Calculated properties

DFT-r2SCAN predicts that an O atom (bonded to 1 In, 1 Ga and 1 Zn; to 1 In, 1 Ga and 2 Zn without the defect; 2.65 Å from the defect) at interstitial H (charge +1; as a hydroxyl; nearest metals Zn at 2.5 Å, In at 2.6 Å, Zn at 2.6 Å, Ga at 2.7 Å and Zn at 2.9 Å) in amorphous InGaZnO4 of low density (5.53 g/cm³) (remark: such values missed their lab check; a learned potential made the glass; the structure isn't a minimum in HSE06; includes a lasting rearrangement of the glass) has a ¹⁷O NMR quadrupolar coupling parameter C_Q of 5.36 MHz and a η_Q of 0.48.